DFT results

* Si3N4 on polar-face GaN, Si atom (bonded to 3 N at 1.73 to 1.77 Å and 1 Si at 2.38 Å; 1.4 Å from the defect's centre; 5.7 Å into the amorphous Si3N4 from the interface at the N face (000-1) of GaN) at an N vacancy (charge +1; 5.3 Å into the amorphous Si3N4 from the interface at the N face (000-1) of GaN) in a stack: r²SCAN ΔSCF on HSE06 geometries (remark: atoms' shifts narrowly missed their lab check; one small model of the interface; includes a wider rearrangement of the stack; atoms move off their sites; a bond of the stack has broken; the frozen core made Si's shifts 12% too large in test molecules) core-level Si 2p binding-energy shift (relative to the same atom without the defect) -0.39 eV
* SiO2 on (11-20)-oriented SiC (4H polytype), Si atom (bonded to 2 O at 1.62 to 1.79 Å and 2 C at 1.82 to 1.83 Å; 1.7 Å from the defect's centre; 0.8 Å into the 4H-SiC from the interface) at a C vacancy (charge +2; 0.8 Å into the 4H-SiC from the interface) in a stack: r²SCAN ΔSCF on HSE06 geometries (remark: atoms' shifts narrowly missed their lab check; one small model of the interface; atoms move off their sites; the frozen core made Si's shifts 12% too large in test molecules) core-level Si 2p binding-energy shift (relative to the same atom without the defect) 2.43 eV
* HfO2/SiO2 (IL)/Si(001), Si atom (bonded to 1 H at 1.50 Å, 2 O at 1.63 to 1.65 Å and 1 Si at 2.41 Å; bonded to the added H; 0.4 Å into the amorphous SiO2 from the Si/SiO2 interface at the channel's upper face) at interstitial H (charge -1; 1.4 Å into the amorphous SiO2 from the Si/SiO2 interface at the channel's upper face) in a stack: PBEsol ΔSCF on HSE06 geometries (remark: atoms' shifts narrowly missed their lab check; one small model of the interface; the frozen core made Si's shifts 12% too large in test molecules; includes this model's interface dipole) core-level Si 2p binding-energy shift (relative to the mean line inside the Si without the defect) 1.52 eV, initial-state part of the Si 2p shift (relative to the mean line inside the Si without the defect) 0.66 eV, final-state (screening) part of the Si 2p shift (relative to the mean line inside the Si without the defect) 0.86 eV
* SiO2/Si3N4 stack, Si atom (bonded to 4 N at 1.79 to 1.88 Å and 1 Si at 2.40 Å; bonded to the added Si; 6.2 Å into the amorphous Si3N4 from the other interface) at interstitial Si (charge 0; 6.6 Å into the amorphous Si3N4 from the interface) in a stack: r²SCAN ΔSCF on HSE06 geometries (remark: atoms' shifts narrowly missed their lab check; one small model of the interface; includes a wider rearrangement of the stack; a bond of the stack has broken; the frozen core made Si's shifts 12% too large in test molecules) core-level Si 2p binding-energy shift (relative to the same atom without the defect) -0.81 eV
* 4H-SiC (space group P63mc), Be on Si's site next to Cl on C's site, 4H polytype, charge -1, on the Si site with 4 C at 1.88 to 1.89 Å and the C site with 4 Si at 1.88 to 1.90 Å, atom: Si with 3 C at 1.85 Å and 3 Si at 2.47 to 2.49 Å, 2.6 Å from the defect: HSE06 ΔSCF on r²SCAN geometries (remark: such values missed their lab check; the frozen core may make Si's shifts 10 to 20% too large) core-level Si 2p binding-energy shift (relative to the same site in the perfect crystal) -1.53 eV, core-level Si 2p binding-energy shift (relative to the mean over Si's sites in the perfect crystal) -1.55 eV
* orthorhombic Hf0.5Zr0.5O2(100) film on an amorphous SiO2 substrate, Si atom (bonded to 3 O at 1.63 to 1.70 Å and 1 Al at 2.53 Å; bonded to the added Al; at the interface) at an O vacancy with 2 Al in place of Hf and Zr beside it (charge -2; 1.0 Å into the orthorhombic Hf0.5Zr0.5O2 from the interface) in a stack: HSE06 ΔSCF (remark: atoms' shifts narrowly missed their lab check; one small model of the interface; the alloy is an ordered stand-in; the frozen core made Si's shifts 12% too large in test molecules) core-level Si 2p binding-energy shift (relative to the mean line inside the amorphous SiO2 without the defect) -2.09 eV
* SiO2 on Si0.75Ge0.25(001) strained to Si, Si atom (bonded to 1 H at 1.70 Å, 3 Si at 2.32 to 2.33 Å and 1 Ge at 2.56 Å; bonded to the added H; 7.7 Å into the Si0.75Ge0.25 from the interface) at interstitial H (charge -1; 8.7 Å into the Si0.75Ge0.25 from the interface) in a stack: r²SCAN ΔSCF on HSE06 geometries (remark: atoms' shifts narrowly missed their lab check; one small model of the interface; the alloy is an ordered stand-in; the frozen core made Si's shifts 12% too large in test molecules) core-level Si 2p binding-energy shift (relative to the mean line inside the Si0.75Ge0.25 without the defect) -0.49 eV
* tetragonal ZrSiO4 (space group I41/amd), defect pair of a F atom occupying an O lattice site and a vacancy on the O sublattice, charge +1, atom: Si with 2 O at 1.64 to 1.65 Å and 1 F at 1.78 Å, 1.3 Å from the defect: PBEsol ΔSCF on r²SCAN geometries (remark: such values missed their lab check; the frozen core may make Si's shifts 10 to 20% too large) core-level Si 2p binding-energy shift (relative to the perfect crystal) 0.01 eV
* ZB InP, defect pair of a C atom occupying a P lattice site and a Si atom occupying an In lattice site, charge 0, atom: Si with 1 C at 1.87 Å and 3 P at 2.35 Å, part of the defect: HSE06 ΔSCF on r²SCAN geometries (remark: such values missed their lab check; one k-point can split like atoms by about 0.3 eV; the frozen core may make Si's shifts 10 to 20% too large) core-level Si 2p binding-energy shift (relative to Si on In's site at charge +1) -0.41 eV
* Hf0.5Zr0.5O2/SiO2 (IL)/Si(001), Si atom (bonded to 1 H at 1.45 Å and 3 O at 1.59 to 1.69 Å; bonded to the added H; 2.3 Å into the amorphous SiO2 from the SiO2/Hf0.5Zr0.5O2 interface nearest the channel's lower face) at interstitial H (charge -1; 2.5 Å into the amorphous SiO2 from the SiO2/Hf0.5Zr0.5O2 interface nearest the channel's lower face) in a stack: HSE06 ΔSCF (remark: atoms' shifts narrowly missed their lab check; one small model of the interface; atoms move off their sites; the frozen core made Si's shifts 12% too large in test molecules; includes this model's interface dipole) core-level Si 2p binding-energy shift (relative to the mean line inside the Si without the defect) 3.42 eV
* Si3N4 on polar-face Al0.25Ga0.75N, Si atom (bonded to 2 N at 1.81 to 1.84 Å and 2 Si at 2.25 to 2.31 Å; 1.1 Å from the defect's centre; 3.7 Å into the amorphous Si3N4 from the interface at the N face (000-1) of Al0.25Ga0.75N) at an N vacancy (charge 0; spin moment 1 μB; 3.7 Å into the amorphous Si3N4 from the interface at the N face (000-1) of Al0.25Ga0.75N) in a stack: HSE06 ΔSCF (remark: atoms' shifts narrowly missed their lab check; one small model of the interface; the mean of any spin-split line; the carrier is trapped on other atoms nearby; the frozen core made Si's shifts 12% too large in test molecules) core-level Si 2p binding-energy shift (relative to the same atom without the defect) -1.47 eV
* SiO2 layer on the (001) surface of silicon, Si atom (bonded to 3 Si at 2.33 to 2.38 Å and 1 Al at 2.41 Å; bonded to the added Al; 1.9 Å into the Si from the interface) at a Si dangling bond (backed by three Si, a model of the Pb1 centre) with Al in place of the Si (charge 0; 0.8 Å into the Si from the interface) in a stack: r²SCAN ΔSCF on HSE06 geometries (remark: atoms' shifts narrowly missed their lab check; one small model of the interface; the frozen core made Si's shifts 12% too large in test molecules) core-level Si 2p binding-energy shift (relative to the same atom without the defect) -0.33 eV
* zinc-blende GaAs (space group F-43m), defect pair of a Si atom occupying an As lattice site and a Sn atom occupying a Ga lattice site, charge 0, atom: Si with 3 Ga at 2.38 Å and 1 Sn at 2.53 Å, part of the defect: PBEsol ΔSCF on r²SCAN geometries (remark: such values missed their lab check; one k-point can split like atoms by about 0.3 eV; the frozen core may make Si's shifts 10 to 20% too large; less sure, as charge may have moved towards the hole) core-level Si 2p binding-energy shift (relative to Si on Ga's site at charge +1) -2.18 eV
* HfO2 layer on the (001) surface of silicon, Si atom (bonded to 1 H at 1.51 Å, 1 O at 1.67 Å and 2 Si at 2.34 to 2.37 Å; bonded to the added H; 0.5 Å into the Si from the interface) at an O vacancy with added 2 H (charge 0; at the interface) in a stack: r²SCAN ΔSCF on HSE06 geometries (remark: atoms' shifts narrowly missed their lab check; one small model of the interface; the frozen core made Si's shifts 12% too large in test molecules) core-level Si 2p binding-energy shift (relative to the same atom without the defect) -0.63 eV
* amorphous SiO2 on an amorphous InGaZnO4 substrate, Si atom (bonded to 4 O at 1.61 to 1.67 Å; 4.1 Å from the defect's centre; 1.2 Å into the amorphous SiO2 from the interface) at an O vacancy with added N (charge +5; 0.9 Å into the amorphous InGaZnO4 from the interface) in a stack: PBEsol ΔSCF on HSE06 geometries (remark: atoms' shifts narrowly missed their lab check; one small model of the interface; includes a wider rearrangement of the stack; an unsure alignment; atoms move off their sites; the frozen core made Si's shifts 12% too large in test molecules) core-level Si 2p binding-energy shift (relative to the mean line inside the amorphous SiO2 without the defect) 0.67 eV, initial-state part of the Si 2p shift (relative to the mean line inside the amorphous SiO2 without the defect) 1.10 eV, final-state (screening) part of the Si 2p shift (relative to the mean line inside the amorphous SiO2 without the defect) -0.43 eV
* monoclinic Ga2O3, defect pair of a Mg atom occupying a Ga lattice site and a Si atom occupying a Ga lattice site, charge 0, on the Ga site with 6 O at 1.94 to 2.07 Å and the Ga site with 4 O at 1.84 to 1.87 Å, atom: Si with 4 O at 1.63 to 1.67 Å, part of the defect: r²SCAN ΔSCF (remark: such values missed their lab check; the frozen core may make Si's shifts 10 to 20% too large) core-level Si 2p binding-energy shift (relative to Si on Ga's site at charge +1) -0.39 eV, initial-state part of the Si 2p shift (relative to Si on Ga's site at charge +1) -0.42 eV, final-state (screening) part of the Si 2p shift (relative to Si on Ga's site at charge +1) 0.03 eV